First-principles data

r2SCAN run on HgCd2O3 (#166), (11-20) face, thickness t = 3.4 Å finished: calculated band gap = 1.58 eV
r2SCAN run on Ni9PtMn2 (#65), neutral nickel-site vacancy (site 4 of 4), simulation box of 24 atoms finished: density of states within about 0.4 eV of the Fermi level = 0.824 states/eV per atom, spin polarisation near the Fermi level = -50.12 %, net spin moment of the cell = 27.28 μB, largest spin moment on one atom = 3.715 μB
MACE-MPA-0 (machine-learned potential) run on ordered Mg0.5Cd0.5Te (#122) finished: energy of formation = -0.69 eV/atom
r2SCAN run on Ti2PdPt (C2/m) finished: density of states within about 0.4 eV of the Fermi level = 0.973 states/eV per atom, energy of mixing from TiPt and TiPd in the Pmma structure = -12.70 meV/atom
HSE06 run on Sc3InAl4N8 (Cm), Sn substituting for Al (site 4 of 4), 1 in 8 finished: calculated widest gap near the Fermi level = 2.288 eV, calculated gap between filled and empty levels = 0.000 eV
LDA run on Ga2Ir2LaSr (#164) finished: density of states within about 0.2 eV of the Fermi level = 0.683 states/eV per atom
vdW-DF2 run on Zn4ScLa (#216), substitutional zirconium on the scandium site, 1 of 4 replaced finished: density of states within about 0.4 eV of the Fermi level = 0.722 states/eV per atom
PET-MAD-S 1.6 (machine-learned potential) run on Sc4AsS3 (#139), neutral sulfur-site vacancy (site 1 of 2), 32-atom supercell, referenced to the pure elements finished: defect formation energy = 4.44 eV